DFT results

At the rVV10 level, an ultrathin sheet of Ge1 S1 (P6₃mc) (1-layer slab) shows a cleavage energy of 0.4 J/m².
At the PBEsol level, a Cl_S center (site 2 of 3) in Bi3 P1 S3 (P2₁/m) (1 out of 12) shows a computed gap between filled and empty levels of 0.000 eV.
At the HSE06 level, ordered Cd₀.₈Zn₀.₂Se₀.₈Te₀.₂ (C2) shows a computed band gap of 1.3 eV.
At the PBEsol level, Co1 I12 Y7 (R-3) shows a computed widest gap near the Fermi level of 1.066 eV and a computed gap between filled and empty levels of 0.094 eV.
According to PBEsol, Bi1 La1 O2 Se1 (P2₁/m) has a formation energy of -2.1 eV per atom.
According to PBEsol, Fe substituting for Co (next to 9 Co and 3 Ni) in Co3Ni (P-6m2) (16.7% Fe) has a lattice constant a of 2.455 Å, a lattice constant c of 7.998 Å, a mean distance from the doped site to its 12 nearest neighbours of 2.473 Å and a change in volume per atom of 0.824 %.
According to HSE12s, a v_Rh× center in Rh3 Ti5 (P6₃/mcm) (supercell size: 32 atoms) has a density of states within about 0.4 eV of the Fermi level of 0.846 states/eV per atom.
At the HISS level, the (110) surface of La6CN2 (P-1) (12.4 Å film) (remark: doubtful: the cells may differ in a second way, such as a distortion that only some of them made, so their differences needn't come from the stated change) shows a work function of 2.6 eV.